{"formula": "C3H11N6O3PS2", "sg": "No. 2", "xc": "r2SCAN+rVV10", "energy separation ΔE to the next valence band [eV]": 0.01}